formula & symmetry & case & functional & remark & result \\
\hline
N1 P7 Si8 & Cm & - & DFT (r2SCAN) & - & formation energy -0.1 eV atom⁻¹ \\
Zn2Sn2P3Sb & C2 & Bi substituting for Sb, 1 in 4 & hybrid DFT (HSE06) & - & energy of substitution 0.4 eV \\
Br1 N1 Zn2 & Pna2$_{1}$ & - & vdW-DF-cx & doubtful: it includes the strain energy of another functional's geometry & formation energy -0.6 eV atom⁻¹ \\
Fe4Pt4Ni & I4/mmm & - & DFT (PBEsol) & - & minimum optical phonon frequency ω$_{min}$ at the Γ point (imaginary modes negative) 79.18 1/cm \\
Ge1 Ni3 Pd2 Si3 & Amm2 & - & hybrid DFT (HSE06) & - & density of states within about 0.4 eV of the Fermi energy 0.258 states/eV per atom \\
V3W2Al & P4/mmm & (110) surface, 8.8 Å film & HISS & - & density of states within about 0.2 eV of the Fermi energy 0.554 states/eV per atom \\
ZnTa2SO5 & Pm & far pair & MACE-MPA-0 (machine-learned potential) & - & binding energy E$_{b}$ of the defect pair (negative for attraction) -0.448 eV \\
Ba1 Bi3 Ti1 & P6$_{3}$/mmc & Ca at the Ba position (CaBa), 1 in every 6 substituted & DFT (r2SCAN) & - & a 7.584 Å; lattice parameter c 6.352 Å; mean distance between the dopant and its 12 nearest neighbours 3.720 Å; per-atom volume change ΔV/V$_{0}$ -1.252 % \\
Au1 Mg8 Rh2 & C2/m & - & DFT (PBEsol) & - & minimum optical phonon frequency ω$_{min}$ at the Γ point (imaginary modes negative) 52.37 1/cm \\
Cr1 O8 Sb1 Sc2 & Cmmm & neutral Sc monovacancy (VSc), 24-atom simulation cell & HLE16 & doubtful & theoretical largest spacing between adjacent energy levels near the Fermi level 0.456 eV; theoretical occupied-unoccupied gap 0.000 eV \\
Ag1 Co3 Nb1 Ni1 & R3m & - & DFT (PBEsol) & - & formation energy -0.1 eV atom⁻¹ \\
Ca1 Cu1 Sc1 Se3 & P2$_{1}$/m & (010) facet, film 7.7 angstroms in thickness & DFT (r2SCAN) & - & EA 3.5 eV \\